[r2SCAN molecular dynamics] amorphous HfO2 slab, bare before O was replaced by 2 F at 10.0 per nm², recoil ejection of HfF from the surface, single trajectory, E_recoil = 21.07 eV, HfF with its bridging ligands kicked collectively along the outward normal, 5 Hf–O + 2 Hf–F + 1 F–Hf bonds to the surface, Hf depth 3.97 Å below the top atom, cell area 1.19 nm², 0 K, leaving fragment = kicked atoms + ligands still attached − any lost (remark: may be off, as the trajectory didn't conserve energy well; a learned potential made the glass): rise of the leaving fragment at t = 13.11 fs = 0.58 Å, rise of the leaving fragment at t = 23.89 fs = 1.02 Å, rise of the leaving fragment at t = 38.15 fs = 1.53 Å, rise of the leaving fragment at t = 53.73 fs = 2.04 Å, rise of the leaving fragment at t = 71.16 fs = 2.55 Å, rise of the leaving fragment at t = 87.93 fs = 3.00 Å
[r2SCAN molecular dynamics] β-Si3N4(0001), bare and reconstructed, recoil ejection of Si from the surface, kick 50° from the outward normal at a random open azimuth to the Si atom, which has 3 Si-N bonds to the surface and lies 0.66 Å below the highest atom, 1.50 nm² cell at 0 K, one trajectory after a recoil of 22.33 eV, the departing fragment being the kicked atoms with any ligands that hung on them, less any that have broken away: rise of the leaving fragment at t = 60.52 fs = 3.54 Å, rise of the leaving fragment at t = 71.24 fs = 4.01 Å, rise of the leaving fragment at t = 99.06 fs = 4.50 Å